DFT results

r2SCAN gives indium nitride (InN) an on-site force constant of N along the softest direction of 13.3 eV/Å², an intermediate principal value of the onsite force-constant tensor Φii of the nitrogen atom of 14.0 eV/Å² and an on-site IFC of N (stiffest axis) of 14.0 eV/Å².